Calculated properties

MoSi2 in Pnma, no. 62 / DFT-r2SCAN / enthalpy of formation: -0.46 eV per atom [observed: MoSi2 (tetragonal, I4/mmm): formation enthalpy -0.4543 eV/atom]
K2CeMgS4 in P2/m, no. 10 / r2SCAN+rVV10 / energy above the convex hull: 32 meV atom⁻¹ / E_coh: 4.32 eV per atom / density: 3.12 g/cm^3